Calculated properties

* CuAu-type In$_{0.5}$Ga$_{0.5}$As, point defect Pt$_\text{Ga}$, net magnetization 1 μB (q = 0), 0 μB (q = -1): HSE06 (remark: such values missed their lab check) photoluminescence linewidth at 0 K for recombination of a valence-band hole with the defect in charge state -1 0.10 eV
* Hf-for-Ta substitution in amorphous Ta$_{2}$N, average over sites: RPBE on r2SCAN geometries (remark: not checked against measurements; a learned potential made the glass; some hops don't start from their lowest state; sites were chosen for an easy hop of the host's atom) defect-pair binding energy with a neighbouring V_Ta (positive: attractive, negative: repulsive) 0.50 eV, vacancy-mediated migration barrier into an adjacent Ta vacancy 0.59 eV, ΔQ relative to Ta self-diffusion (ΔE$_{m}$ − E$_{b}$, vacancy mechanism, E$_{b}$ > 0 for attraction) -0.65 eV